Computed values

LAK on r2SCAN geometries run on non-crystalline InGaZnO4, Ga atom (bonded to 4 O at 1.84 to 1.92 Å), pristine, quenched model 8 (remark: such values missed their lab check; a learned potential made the glass) finished: ⁷¹Ga quadrupole coupling constant (C_Q) = 20.5 MHz
HSE06 on r2SCAN geometries run on non-crystalline Ga2O3, Ga atom (bonded to 5 O; 3.24 Å from the defect) at an O vacancy holding one H (charge -1; as H on metal; the missing O was bonded to 4 Ga; nearest metals Ga at 1.2 Å, Ga at 1.5 Å, Ga at 3.2 Å, Ga at 3.4 Å and Ga at 3.4 Å) (remark: such values missed their lab check; a learned potential made the glass; metals trap two of the electrons, and in HSE06 such forms are almost never as stable as charge +1) finished: ⁷¹Ga quadrupole coupling constant (C_Q) = 19.3 MHz
r²SCAN run on amorphous In-Ga-Zn oxide (In:Ga:Zn = 1:3:2), Ga atom (bonded to 4 O; 3.02 Å from the defect) at an O vacancy (charge +2; the missing O was bonded to 1 In, 1 Ga and 2 Zn; nearest metals In at 2.4 Å, Zn at 2.5 Å, Zn at 2.8 Å, Ga at 3.0 Å and Ga at 3.3 Å) (remark: such values missed their lab check; a learned potential made the glass) finished: ⁷¹Ga quadrupole coupling constant (C_Q) = 22.5 MHz, quadrupolar asymmetry = 0.58
LAK on r2SCAN geometries run on amorphous In-Ga-O with In:Ga = 1:1, Ga atom (bonded to 4 O; 2.72 Å from the defect) at an O vacancy (charge 0; the missing O was bonded to 1 In and 2 Ga; nearest metals Ga at 1.6 Å, In at 1.6 Å, Ga at 2.7 Å, Ga at 3.0 Å and In at 3.2 Å) (remark: such values missed their lab check; a learned potential made the glass) finished: ⁷¹Ga quadrupole coupling constant (C_Q) = -27.2 MHz
r²SCAN run on a-In–Ga–Zn–O with cation ratio In:Ga:Zn = 2:2:1, Ga atom (bonded to 4 O; 2.87 Å from the defect) at interstitial H (charge +1; as a hydroxyl; nearest metals Ga at 2.4 Å, In at 2.5 Å, Zn at 2.8 Å, Ga at 2.9 Å and In at 3.4 Å) (remark: such values missed their lab check; a learned potential made the glass) finished: ⁷¹Ga quadrupole coupling constant (C_Q) = 21.4 MHz, quadrupolar asymmetry = 0.23